First-principles data

KAlMo2O8 (potassium aluminum molybdate) (#164) (at a pressure of 1.5 GPa) was studied in PBE, where its mean atomic volume equals 15.8 A^3/atom.

Within PET-OMat-S (machine-learned potential), HfZrTaN3 (#156) is found to have a lowest Γ-point phonon frequency excluding acoustic modes (imaginary reported as negative) of 99.11 cm⁻¹.

TaW (Cmmm) (-3.6% biaxial strain in the (100) plane, other dimensions held) was studied in PBE (remark: without LO-TO splitting), where its highest phonon wavenumber at q = 0 (without LO–TO splitting) equals 226 cm⁻¹.

TlGaBi2 (P4/mmm) (at 1.5 GPa) was studied in PBE, where its ΔV/V equals -3.550 %.

WTeO6 (#148) (under biaxial strain of +3% in the (0001) plane) was studied in PET-OMat-S (machine-learned potential), where its mean atomic volume equals 13.5 A^3/atom.

SnCdO2 (#6) (at a pressure of 1.5 GPa) was studied in rev-vdW-DF2, where its mean atomic volume equals 14.7 A^3/atom.

GaAlB2N4 (P1) (P1 order with 54% unlike pairs) was studied in PBEsol, where its mean atomic volume equals 8.5 A^3/atom.

MnZnOS (#156) (-2.25% axial strain in the [0001] direction) was studied in PBE, where its mean transverse normal strain equals 0.638 %.

Within LDA, KMgSb (#129) (under biaxial strain of -3% in the (110) plane) is found to have a lowest Γ-point phonon frequency excluding acoustic modes (imaginary reported as negative) of 77.67 cm⁻¹.

HfTa2Nb2N5 (#160) was studied in PET-OMat-S (machine-learned potential), where its lowest Γ-point phonon frequency excluding acoustic modes (imaginary reported as negative) equals 67.73 cm⁻¹.

Within PBE+D3(BJ), ordered WS0.75Se1.25 (#156) (under biaxial strain of +2% in the (0001) plane) is found to have a unit-cell edge length a of 3.296 Å, a c of 24.89 Å, a ρ_calc of 8.697 g/cm3, an average distance from each atom to its closest neighbor of 2.486 Å, a shortest Se–X distance (X in the first shell) of 2.538 Å and a maximum first-shell bond length around selenium of 2.547 Å.

YScN2 (#8) was studied in WC (remark: doubtful: it includes the strain energy of another functional's geometry), where its heat of formation equals -1.94 eV/atom.